DFT results

- Ag3NbS3Se [R3m]: DFT-HSE06 formation enthalpy -0.58 eV atom⁻¹
- Rb2MoH4Br2 [#139]: DFT-PBEsol formation enthalpy -0.30 eV atom⁻¹
- CaBiS2Cl [#12]: WC formation enthalpy -1.44 eV atom⁻¹
- HgSn2Se2Te [#156]: DFT-HSE06 (remark: doubtful: it includes the strain energy of another functional's geometry) formation enthalpy -0.25 eV atom⁻¹
- NiWTe [#156]: rVV10 formation enthalpy 0.67 eV atom⁻¹
- ordered Sn0.125Ge0.25Si0.625 [#160]: DFT-HSE06 (remark: doubtful: it includes the strain energy of another functional's geometry) formation enthalpy 0.09 eV atom⁻¹
- Ba2Zn3 [Immm]: DFT (LDA) (remark: doubtful: it relaxed to a cell whose proportions differ from the given one's by over 8%) formation enthalpy -0.15 eV atom⁻¹
- Ge2Sb2O [Cmc21]: optB86b-vdW (remark: doubtful: it relaxed to a cell whose proportions differ from the given one's by over 8%) formation enthalpy -0.30 eV atom⁻¹
- LaAuGa2Al4 [#123]: DFT-PBEsol formation enthalpy -0.50 eV atom⁻¹
- HfTi2Mg [P4/mmm]: DFT-PBEsol formation enthalpy 0.15 eV atom⁻¹
- SrYSi [I4/mmm]: PET-OMAD-S (machine-learned potential) formation enthalpy -0.47 eV atom⁻¹
- BaMg3O4 [#221]: r2SCAN+D4 formation enthalpy -2.30 eV atom⁻¹
- CdTlF6 [#148]: PET-MAD-S 1.6 (machine-learned potential) (remark: doubtful: it relaxed to a cell whose proportions differ from the given one's by over 8%) formation enthalpy -1.84 eV atom⁻¹
- Zr2AgIn [Cmmm]: DFT-HSE06 (remark: doubtful: it includes the strain energy of another functional's geometry) formation enthalpy -0.19 eV atom⁻¹
- zirconium disulfide (ZrS2) [#14]: PET-OMAD-S (machine-learned potential) formation enthalpy -1.57 eV atom⁻¹; vs observed: ZrS2 (trigonal, P-3m1): formation enthalpy -569 kJ/mol
- FrCs2ScF6 [#87]: DFT-PBEsol formation enthalpy -3.28 eV atom⁻¹